bare Ru(0001), band of the antisymmetric Si-C stretch of CH3 bonded to Ru and Si (one mode per cell) at the reacting site before the step Cl* + SiMe3* → SiMe3Cl (earlier: SiMe3Cl dissociates at its bond to Cl), 1.0 nm² cell by rev-vdW-DF2 (remark: not checked against measurements) => I_IR per cell (E ⊥ surface) 0.1 km/mol
amorphous SiO2 with 4.1 OH per nm², band of the twist of CH2 bonded to C and N (mixed with the wag of CH2 bonded to C and N; one mode per cell) at the reacting site after the step O-H* + (O)2Hf(NEtMe)2* → (O)3Hf(NEtMe)* + HNEtMe (earlier: Hf(NEtMe)4 binds at O-H and loses NEtMe as HNEtMe, then the grafted group loses NEtMe as HNEtMe to another O-H), 1.5 nm² cell by rev-vdW-DF2 (remark: not checked against measurements; one small patch, and a learned potential made the glass; the product may have lower forms) => I_IR per cell (E ⊥ surface) 1.5 km/mol
amorphous InGaZnO4 with 6.9 OH per nm², band of the bend of OH bonded to Ga and In (the 5th highest in wavenumber of 5 such; one mode per cell) at the reacting site after the step O-SiH2(NEt2)* + H2O → O-SiH2(OH)* + HNEt2 (earlier: SiH2(NEt2)2 binds at O-H and loses NEt2 as HNEt2), 1.2 nm² cell by rev-vdW-DF2 (remark: not checked against measurements; one small patch, and a learned potential made the glass; the product may have lower forms) => I_IR per cell (E ⊥ surface) 13 km/mol
Si(100)-(2×1), with one H on each dimer atom, band of the rock of CH3 bonded to N (mixed with the antisymmetric N-C stretch of CH3 bonded to N; the 3rd highest in wavenumber of 3 such; 2 modes per cell) at the reacting site after the step Si-H* + Mo(NtBu)2(NMe2)2 → Si-Mo(NtBu)2(NMe2)* + HNMe2, 1.2 nm² cell by DFT-PBEsol (remark: not checked against measurements; the product may have lower forms; rough, from few k-points) => total in-plane IR intensity per cell (both components added) 4.9 km/mol